Calculations on 4H-SiC(000-1), with one H on each top C atom, after adsorbing 4.1 H per nm² (0.98 nm² cell) with r2SCAN+rVV10 (remark: a rebuilt layer, which a real surface needn't reach; from a provisional projection; on the hexagonally stacked one of this polytype's two terraces) yield a mean ICOHP of the intact back bonds to Si before the modification (surface C bonded to 1 H of the added atoms) of -7.20 eV and a mean ICOHP of the intact back bonds to Si after the modification (surface C bonded to 1 H of the added atoms) of -7.37 eV.